Simulation summary

1. Nd2BiN2 (I4/mmm): r2SCAN+rVV10 ħω_p (largest principal component) 4.94 eV, plasma frequency anisotropy (ω_p,max − ω_p,min) 3.25 eV
2. Nb2O3F3 (R-3m): r2SCAN+rVV10 ħω_p (largest principal component) 3.72 eV
3. PtTe (R-3m): r2SCAN+D4 ħω_p (largest principal component) 6.66 eV, resistivity scaling figure of merit ρ_0 × λ 11.6 10⁻¹⁶ Ω m², ρλ along the best axis 10.0 10⁻¹⁶ Ω m², resistivity–mean free path product along the least favorable axis 17.3 10⁻¹⁶ Ω m², in-plane averaged ω_p 6.66 eV
4. KSr2As (R-3m): r2SCAN+rVV10 ħω_p (largest principal component) 3.04 eV
5. LiAuIn2 (Fm-3m): r2SCAN+rVV10 ħω_p (largest principal component) 7.45 eV